Simulation summary

PBEsol gives β-silicon nitride in #176 (+0.75% uniaxial strain along [0001]) a length of lattice vector a of 7.616 Å, a c lattice constant of 2.933 Å, a density of 3.162 g/cc, an average nearest-neighbour interatomic distance of 1.737 Å, a shortest Si nearest-neighbour distance of 1.734 Å and a first-shell Si bond distance (max.) of 1.746 Å. As measured, unstrained Si3N4 (β, P63/m) has a density of 3.2 g/cm³ (whisker). As measured, unstrained Si3N4 (β, hexagonal, P63/m) has a = 7.607, c = 2.909 Å.
Tersoff (force field) gives ordered Ge0.625Si0.375 in #156 (remark: without LO-TO splitting) a maximum zone-center phonon frequency (no LO-TO splitting) of 501 cm-1.
PBEsol gives rock-salt aluminum nitride (remark: doubtful) a second-order elastic constant C11 of 455.7 GPa.
r2SCAN+D4 gives rhombohedral perovskite BiAlO3 (-2.25% biaxial strain in the (0001) plane) a volume per atom of 10.5 Å³/atom.
PET-MAD-S 1.6 (machine-learned potential) gives RuNbN2 in #123 (at 6 GPa) (remark: without LO-TO splitting) a maximum zone-center phonon frequency (no LO-TO splitting) of 440 cm-1.
LDA (VWN) gives YInGa2O6 in #164 a directionally averaged hole effective mass (harmonic mean) of 1.953 mₑ.
PBE gives Lu3InN4 in #15 (remark: doubtful: it includes the strain energy of another functional's geometry) a ΔE relative to the C2/m ordered structure (42% unlike pairs) of -1.129 meV atom⁻¹.
PET-OMat-S+D3(BJ) (machine-learned potential) gives Mo4S3Se3Te2 in #156 a wavenumber of the lowest-lying optical phonon at the Brillouin zone centre (negative if imaginary) of 17.96 cm-1.
PET-MAD-S 1.6 (machine-learned potential) gives WTiO4 in #119 a volume per atom of 11.1 Å³/atom.
PBE gives ordered Ge1.5Si1.5N4 in #9 (at 10 GPa) (remark: doubtful) a directionally averaged hole effective mass (harmonic mean) of 1.401 mₑ.
MACE-MPA-0+D3(BJ) (machine-learned potential) predicts that In3Ga4As3Sb4 in #160 has a heat of formation of -0.13 eV atom⁻¹.
PBEsol gives ordered Na0.5Li0.5Pd3 in #12 (-1% biaxial strain in the (001) plane) an electronic density of states near the Fermi level (within about 0.2 eV) of 1.183 states/eV per atom, a strain energy of 1.579 meV atom⁻¹ and an avg. in-plane stress (+ = tension) of -1.603 GPa.
PBEsol gives Zn2SeS in P-4m2 (+1% biaxial strain in the (001) plane) a length of lattice vector a of 3.927 Å, a c lattice constant of 5.430 Å, a density of 4.795 g/cc, an average nearest-neighbour interatomic distance of 2.367 Å, a shortest Se nearest-neighbour distance of 2.429 Å and a first-shell Se bond distance (max.) of 2.429 Å.
HSE06@PBE predicts that InGa3Al2N6 in P3m1 (-1% biaxial strain in the (11-20) plane) has a calculated bandgap energy of 2.24 eV.
vdW-DF-C09 predicts that BaSrIrO4 in #107 has an electronic density of states near the Fermi level (within about 0.2 eV) of 0.528 states/eV per atom.
LDA predicts that CuFePCl in Pmm2 (remark: doubtful: it includes the strain energy of another functional's geometry) has a heat of formation of -0.06 eV atom⁻¹.
r2SCAN gives TaVN2 in #187 (at 6 GPa) a relative volume change of -1.673 %.
SevenNet-0+D3(BJ) (machine-learned potential) gives GeSi2N4 in #6 (+0.8% uniaxial strain along [001]) a strain energy of 0.550 meV atom⁻¹ and a uniaxial stress (tension positive) of 1.993 GPa.
PBEsol gives Ba2HfRuO6 in #123 (+0.8% biaxial strain in the (001) plane) (remark: not the ground state; doubtful) a strain energy of 1.944 meV atom⁻¹ and an avg. in-plane stress (+ = tension) of 2.848 GPa.
PET-OMAD-S (machine-learned potential) predicts that AuAlTe2 in #166 has a volume per atom of 23.5 Å³/atom.
PET-OMat-S (machine-learned potential) predicts that Mn2AuSi in #123 has a bulk modulus B_0 of 119 GPa.
PBEsol gives 2H-barium manganite in #194 (at 3 GPa) (remark: not the ground state) a length of lattice vector a of 5.607 Å, a c lattice constant of 4.814 Å, a density of 6.087 g/cc, an average nearest-neighbour interatomic distance of 2.078 Å, a shortest Ba nearest-neighbour distance of 2.808 Å and a first-shell Ba bond distance (max.) of 2.990 Å. When BaMnO3 (hexagonal, P63/mmc) at ambient pressure is measured, a = 5.699, c = 4.815 Å. When BaMnO3 (β, hexagonal, P63/mmc) at ambient pressure is measured, the density is 6.11 g/cm³ (X-ray density).
MACE-MPA-0 (machine-learned potential) gives chromium dihydride in #225 (remark: not the ground state) a bulk modulus B_0 of 104 GPa.
PBE predicts that TaNb5Mo6Al4 in #5 (-2.4% biaxial strain in the (001) plane) has a volume per atom of 15.8 Å³/atom.
PET-OMAD-S (machine-learned potential) predicts that Hf2ZrNbN4 in #65 (-3% uniaxial strain along [001]) has a volume per atom of 11.1 Å³/atom.
PBE gives HfZrRe2Si2 in #38 (-0.75% uniaxial strain along [100]) a length of lattice vector a of 6.784 Å, a length of lattice vector b of 12.12 Å, a c lattice constant of 6.994 Å, a density of 12.10 g/cc, an average nearest-neighbour interatomic distance of 2.590 Å and a shortest Zr nearest-neighbour distance of 2.719 Å.
PBEsol predicts that NaLi3H8N4 in #5 (at 3 GPa) (remark: doubtful) has a directionally averaged hole effective mass (harmonic mean) of 3.265 mₑ.
revPBE gives trigonal tellurium in #154 (-0.8% uniaxial strain along [1-100]) a calculated direct gap E_g,dir of 0.238 eV. As measured, unstrained Te (hexagonal, P3121) has a band gap of 0.32 eV (electrical conductivity).
PBEsol+U gives PZT 50/50 in #99 a volume per atom of 13.4 Å³/atom.
MACE-MPA-0 (machine-learned potential) predicts that PtCoNi2B2 in #42 has a wavenumber of the lowest-lying optical phonon at the Brillouin zone centre (negative if imaginary) of 82.17 cm-1.
PBE predicts that Ni2In-type Mn2Sn in #194 (+1% uniaxial strain along [1-100], other dimensions held) has a magnetic moment per atom of 2.01 Bohr magnetons per atom. Experiment gives unstrained Mn2Sn (P63/mmc) a saturation moment per atom of 0.9 μB.
PBE+D3(BJ) predicts that hafnium oxide in #164 has a density of 8.364 g/cc, an average nearest-neighbour interatomic distance of 2.098 Å, a length of lattice vector a of 3.227 Å, a c lattice constant of 4.633 Å and a mean bond length between the O site and its 3 nearest neighbours of 2.098 Å. Measurements on HfO2 (phase not stated) find a density of 10.108 g/cm³ (X-ray diffraction).